{"formula": "HgCd2BeTe4", "sg": "Pmm2", "case": "neutral tellurium vacancy (next to 1 Be), 32 atoms per supercell, pure elements as reference", "xc": "hybrid DFT (HSE06)", "remark": "doubtful: it includes the strain energy of another functional's geometry", "formation energy E_f [eV]": 2.13}
{"formula": "NiSrSi2", "sg": "R3m", "case": "neutral strontium vacancy, 32 atoms per supercell, pure elements as reference", "xc": "DFT (r2SCAN)", "formation energy E_f [eV]": 2.42}
{"formula": "Zr2WMoS8", "sg": "Pmm2", "case": "neutral S vacancy (next to 1 W and 2 Zr), 24-atom cell, from the pure elements", "xc": "r2SCAN+D3(BJ)", "formation energy E_f [eV]": 2.63}
{"formula": "Ti3Zr3Ge2P", "sg": "P-62m", "case": "neutral germanium vacancy, 27 atoms per supercell, pure elements as reference", "xc": "DFT (r2SCAN)", "formation energy E_f [eV]": 4.52}
{"formula": "Ti4BN2", "sg": "Cmcm", "case": "neutral nitrogen vacancy, 42 atoms per supercell, pure elements as reference", "xc": "hybrid DFT (HSE06)", "remark": "doubtful: it includes the strain energy of another functional's geometry", "formation energy E_f [eV]": 4.31}
{"formula": "Zn6CdSe7", "sg": "R3m", "case": "neutral selenium vacancy (site 4 of 7), 42 atoms per supercell, pure elements as reference", "xc": "DFT (r2SCAN)", "formation energy E_f [eV]": 3.76}
{"formula": "Ga4V2Mg", "sg": "I4/mmm", "case": "neutral magnesium vacancy, 28 atoms per supercell, pure elements as reference", "xc": "vdW-DF", "remark": "doubtful: it includes the strain energy of another functional's geometry", "formation energy E_f [eV]": -0.40}
{"formula": "ScLuY2O6", "sg": "P-6m2", "case": "neutral yttrium self-interstitial, 30 atoms per supercell, pure elements as reference", "xc": "DFT (PBEsol)", "formation energy E_f [eV]": 3.15}
{"formula": "WMo8", "sg": "I4/mmm", "case": "neutral W-on-Mo antisite (next to 6 Mo and 2 W), 27-atom cell, W-rich", "xc": "DFT-LDA", "remark": "doubtful: it includes the strain energy of another functional's geometry", "formation energy E_f [eV]": 0.00}
{"formula": "Ca3SbBr3", "sg": "Pm-3m", "case": "neutral antimony self-interstitial, 28 atoms per supercell, pure elements as reference", "xc": "DFT (r2SCAN)", "formation energy E_f [eV]": 2.87}
{"formula": "Al4PtSi", "sg": "R-3m", "case": "neutral aluminum-on-silicon antisite defect, 24 atoms per supercell, pure elements as reference", "xc": "DFT (PBEsol)", "formation energy E_f [eV]": 0.49}
{"formula": "CaSr2I6", "case": "neutral calcium vacancy in a sheet, 45 atoms per supercell, pure elements as reference", "xc": "hybrid DFT (HSE06)", "formation energy E_f [eV]": 7.09}